Calculated properties

We ran HSE06 without dispersion (on r²SCAN+rVV10's structures) on Al2CS (P-3m1) (scheme: MBD-FI, parts: layers) and found that its exfoliation energy in HSE06 without a dispersion term is -2.4 meV/Å².

When AlAsO3 (R-3) (scheme: MBD-FI, parts: layers) is calculated with HSE06 without dispersion (on r²SCAN+rVV10's structures), the exfoliation energy in HSE06 without a dispersion term is -3.3 meV/Å².

When CrOF (Pmmn) (scheme: MBD-FI, parts: layers) is calculated with HSE06 without dispersion (on r²SCAN+U+rVV10's structures), the exfoliation energy in HSE06 without a dispersion term is -3.8 meV/Å².

When Bi3SbTe6 (P21/m) (scheme: MBD-FI, parts: layers) is calculated with HSE06 without dispersion (on r²SCAN+rVV10's structures), the exfoliation energy in HSE06 without a dispersion term is 17.7 meV/Å².

We ran HSE06 without dispersion (on r²SCAN+rVV10's structures) on Sr2SBr2 (P-3m1) (scheme: MBD-FI, parts: layers) and found that its exfoliation energy in HSE06 without a dispersion term is -1.1 meV/Å².

We ran HSE06 without dispersion (on r²SCAN+rVV10's structures) on Bi2Sn3Te6 (R-3m) (scheme: MBD-FI, parts: layers) and found that its exfoliation energy in HSE06 without a dispersion term is -0.2 meV/Å².

We ran the tool for HSE06 with many-body dispersion on Nb3Se2 (I4/mmm) (scheme: MBD-FI, parts: layers) and found that its exfoliation energy in HSE06 without a dispersion term is -0.9 meV/Å².

We ran HSE06 without dispersion (on r²SCAN+rVV10's structures) on Ta3SiTe6 (Pnma) (scheme: MBD-FI, parts: layers) and found that its exfoliation energy in HSE06 without a dispersion term is 1.5 meV/Å².

When IrNb9Se20 (P-1) (scheme: MBD-FI, parts: layers) is calculated with HSE06 without dispersion (on r²SCAN+rVV10's structures), the exfoliation energy in HSE06 without a dispersion term is -1.0 meV/Å².

We ran HSE06 without dispersion (on r²SCAN+rVV10's structures) on Co(C5H3ON4)(N3)·H2O (P21/c) (scheme: MBD-FI, parts: layers) and found that its exfoliation energy in HSE06 without a dispersion term is 14.3 meV/Å².

When α-molybdenum(VI) oxide (scheme: MBD-FI, parts: layers) is calculated with HSE06 without dispersion (on r²SCAN+D4's structures), the exfoliation energy in HSE06 without a dispersion term is -5.5 meV/Å².

When InVTe2O8 (P21/c) (scheme: MBD-FI, parts: layers) is calculated with HSE06 without dispersion (on r²SCAN+U+rVV10's structures), the exfoliation energy in HSE06 without a dispersion term is 5.2 meV/Å².